Simulation summary

crystal; space group; system; theory; result; experiment
Ag2 Al1 Ti1; No. 225; -; PBEsol; frequency of the lowest Γ-point optical mode (negative values denote imaginary frequencies) 114.0 cm^-1; -
Al7 Co3 Ni2 Pt2; No. 10; shear strain of +1.5% between the [010] and [100] directions; PBEsol; "density of states N(E) averaged over approximately E_F ± 0.4 eV 0.514 states/eV per atom; spin polarization P close to the Fermi level -5.87 %; maximum atom-resolved spin moment 0.537 μB; elastic strain energy 1.067 meV/atom; stress in shear 1.859 GPa"; -
Ag4Sn; C2/m; -; PBEsol; bulk modulus B 105 GPa; -
famatinite-type Cu₃AsSe₄; -; +1.5% (110) biaxial strain; HSE06; calculated E_g 0.0 eV; unstrained Cu3AsSe4 (I-42m): band gap = 0.88 eV (298 K)